First-principles data

DFT (PBEsol) run on Zr4Ni7Ge6 (Im-3m), neutral Zr-on-Ni antisite (4-fold site), 34-atom cell, from the pure elements finished: formation energy E_f = 2.12 eV
HSE06 hybrid DFT run on Nb3SiN (Cmcm), neutral vacant N site, 30-site supercell, all Δμ = 0 relative to the elemental phases (remark: doubtful: it includes the strain energy of another functional's geometry) finished: formation energy E_f = 2.32 eV
r2SCAN+rVV10 run on Ba3Sr3Ca8 (P-1), neutral Ca vacancy (next to 4 Ba, 6 Ca and 2 Sr), 28-atom cell, from the pure elements finished: formation energy E_f = 1.14 eV
r2SCAN+SOC run on Ti5In (P-62m), neutral vacant In site, 36-atom host supercell, In-rich regime (remark: doubtful: it includes the strain energy of another functional's geometry) finished: formation energy E_f = 3.47 eV
vdW-DF-cx run on ruthenium(III) iodide (RuI3) (P63/mcm), neutral O interstitial, 24-atom host supercell, I-rich regime (remark: doubtful: it includes the strain energy of another functional's geometry) finished: formation energy E_f = -0.44 eV
DFT (PBEsol) run on cobalt phosphoselenide (CoPSe) (P213), neutral Co antisite on the P site, 48-site supercell, all Δμ = 0 relative to the elemental phases finished: formation energy E_f = 3.18 eV
HSE06 hybrid DFT run on Ti3Ir2Si3 (Cmcm), neutral vacant Si site (next to 2 Ir and 7 Ti), 48-site supercell, all Δμ = 0 relative to the elemental phases (remark: doubtful: it includes the strain energy of another functional's geometry) finished: formation energy E_f = 3.97 eV
DFT (PBEsol) run on NaAlSe2 (C2/m), neutral vacant Se site (4-fold site), 32-site supercell, all Δμ = 0 relative to the elemental phases finished: formation energy E_f = 3.01 eV